| Formula | Space group | System | Functional | Remark | Result |
|---|---|---|---|---|---|
| NaMnO4 | No. 14 | V_{Mn}× center, supercell size: 24 atoms | r2SCAN | - | displacement d_max of the most displaced host atom 2.767 Å |
| FeRh4ZnSn2 | No. 123 | - | r2SCAN | - | net spin moment 0.5 Bohr magnetons per atom |
| CsPbI3 | Cmcm | (110) surface, 9.0 Å film | r2SCAN | - | γ_surf 0.1 J m-2 |
| RbNa2SbO4 | No. 121 | (100)-oriented surface, 5.9 Å thick film | MS-PBEl | - | IP 5.7 eV |
| HfTe2Cl2 | C2/m | (001) surface, 12.9 Å film | WC | doubtful: it includes the strain energy of another functional's geometry | γ_surf 0.1 J m-2 |
| Sc3AgAl3Ge2 | P-62m | (10-10) surface, 5.8 Å film | r2SCAN | - | average distance from each atom to its closest neighbor 2.674 Å; vertical distance between the film's topmost and bottommost nuclei 4.623 Å; separation of the closest pair of atoms 2.610 Å |
| NbVC | No. 12 | (010)-oriented surface, 4.5 Å thick film | HSE06 | doubtful: it includes the strain energy of another functional's geometry | γ_surf 3.1 J m-2 |
| UNCl | P4/nmm | - | MVS | - | largest local spin magnetic moment μ_spin 1.960 μ_B |
| Zn2AlInN2O2 | Pc | - | PBEsol | - | V/N 12 Å³ per atom |
| Ca4Au3Sb | No. 139 | - | r2SCAN | - | unit cell dimension a 5.236 Å; cell parameter along the c axis 14.46 Å |
| Ba6Pt2PdAu | No. 146 | V_{Ba}× center (site 2 of 2), supercell size: 30 atoms | HSE06 | - | N(E) within ~0.4 eV of EF 0.525 states/eV per atom |
| Pb4O2SBr2 | C2/m | (010) surface, 8.1 Å film | SevenNet-0 (machine-learned potential) | - | γ_surf 0.2 J m-2 |
| Na3MgHP2O8 | No. 2 | Ge_{P} center, sublattice concentration 1/6 | r2SCAN | - | net spin magnetic moment per cell 1 μ_B; largest local spin magnetic moment μ_spin 0.565 μ_B |
| TiTaNbIr | F-43m | - | r2SCAN+SOC | doubtful: it includes the strain energy of another functional's geometry | formation enthalpy -0.5 eV/atom |
| InGa3Te3S | P3m1 | - | PBE0 | - | calculated widest band gap in the vicinity of the Fermi level 1.517 eV; calculated HOMO-LUMO gap 1.517 eV |
| Cs4Rb2SbBi | No. 187 | Sr_{Cs} center (next to 1 Bi, 4 Cs, 3 Rb and 3 Sb), sublattice concentration 1/16 | r2SCAN | - | unit cell dimension a 6.494 Å; cell parameter along the c axis 11.87 Å; average distance from the dopant site to its 11 nearest neighbors 4.068 Å; relative variation of the volume per atom -0.946 % |
| Ca2Mn2VO8 | No. 5 | - | PBEsol | - | V/N 11 Å³ per atom |
| Ta15BiGa8C8 | No. 156 | - | HSE06 | - | N(E) within ~0.4 eV of EF 0.280 states/eV per atom |
| HfWTi2O8 | C2/m | - | r2SCAN | - | unit cell dimension a 9.394 Å; unit-cell edge length b 6.113 Å; cell parameter along the c axis 4.685 Å |
| LaPtAuGa2 | P4/nmm | - | OFR2 | doubtful: it includes the strain energy of another functional's geometry | formation enthalpy -0.9 eV/atom |
| pyrite PtP2 | - | - | PBE0 | - | calculated widest band gap in the vicinity of the Fermi level 2.455 eV; calculated HOMO-LUMO gap 2.455 eV |
| beta-Sr2SiO4 | P21/c | Ru substituting for Si, 1 in 4 | r2SCAN | - | substitutional energy 8.3 eV |
| NbTe3 | No. 63 | - | LDA | - | N(E) within ~0.2 eV of EF 0.445 states/eV per atom |
| Zn2GeSi2O8 | No. 12 | - | PBEsol | - | V/N 11 Å³ per atom |
| K2BaCr2O8 | No. 166 | Mo_{Cr} center, sublattice concentration 1/4 | PBEsol | - | calculated widest band gap in the vicinity of the Fermi level 2.927 eV; calculated HOMO-LUMO gap 2.927 eV |
| Cu2HgSiS2Te2 | No. 5 | - | vdW-DF | - | calculated widest band gap in the vicinity of the Fermi level 0.437 eV; calculated HOMO-LUMO gap 0.437 eV |
| Zr5Mo | No. 123 | - | PBEsol | without LO-TO splitting | highest Γ-point phonon frequency 192 cm-1 |
| Zr4NiGe | No. 97 | - | PET-OMat-S (machine-learned potential) | - | formation enthalpy -0.5 eV/atom |
| Zn2SSe | No. 25 | Zn_{S}× center (site 1 of 3), supercell size: 24 atoms | PBEsol+D3(BJ) | - | net spin magnetic moment per cell 0.000 μ_B; largest local spin magnetic moment μ_spin 0.000 μ_B |
| Hg2Zn6S6TeSe | No. 6 | - | SCAN+rVV10 | doubtful: it includes the strain energy of another functional's geometry | formation enthalpy -0.7 eV/atom |
| CrAu12In3 | No. 123 | V_{In}× center (site 1 of 2), supercell size: 32 atoms | r2SCAN+rVV10 | - | N(E) within ~0.4 eV of EF 0.341 states/eV per atom; spin polarization near the Fermi level -1.56 %; largest local spin magnetic moment μ_spin 4.023 μ_B |
| BaZnAl3 | No. 107 | Al_{i}× center, vs. pure elements, 45 atoms/cell | r2SCAN | - | energy of formation 1.4 eV |